Calculated properties

| crystal | symmetry | theory | g(EF) [per eV per atom] |
|---|---|---|---|
| trigonal Sr3Al2TaO9 | P-3m1, #164 | DFT-r2SCAN | 0.22 |
| orthorhombic W2Pd3Pt | Pmm2, #25 | DFT-r2SCAN | 0.54 |
| orthorhombic TiPd6Cu5 | Cmmm, #65 | DFT-r2SCAN | 0.34 |
| tetragonal Ti2ZnAl | P4/mmm, #123 | DFT-r2SCAN | 0.45 |
| tetragonal SrCrRuP2 | I-4m2, #119 | DFT-r2SCAN | 0.32 |
| Ca3Au4Al2 | C2/m | DFT-r2SCAN | 0.50 |
| monoclinic Ba8PdPtAu2 | P2/m, #10 | DFT-r2SCAN | 0.56 |
| orthorhombic V12PtSn3 | Pmmm, #47 | DFT-r2SCAN | 0.98 |
| rhombohedral Sr3Rh7Si2 | R-3m, #166 | DFT-r2SCAN | 0.61 |
| orthorhombic Y3Ni | Pnma, #62 | DFT-r2SCAN | 0.94 |
| Ca3Pd2Cu | Pnma | DFT-r2SCAN | 0.49 |
| BaIrAuGa2 | P4/mmm | DFT-r2SCAN | 0.30 |
| monoclinic Ag2PoSe3 | C2/c, #15 | r2SCAN+rVV10 | 0.14 |
| hexagonal ZrAuAl | P63mc, #186 | DFT-r2SCAN | 0.26 |
| tetragonal In8Bi | I4/mmm, #139 | DFT-r2SCAN | 0.45 |
| hexagonal YNi4Ga6 | P-6m2, #187 | DFT-r2SCAN | 0.45 |